According to HSE06 on r2SCAN+rVV10 geometries, a t-Hf0.5Zr0.5O2 (100) slab in vacuum (P42/nmc, 8 cation layers) (orientation given in the axes of a 3.6 × 3.6 × 5.2 Å cell, Hf planes alternating with Zr planes, 1 HF per surface, in-plane cell area 37 Å²) (remark: not checked against measurements; it may have no barrier to the lower form; sensitive to the arrangement of H; only metastable) has an absolute electrostatic potential energy difference between the vacuum regions on either side of the slab of 0.00 eV.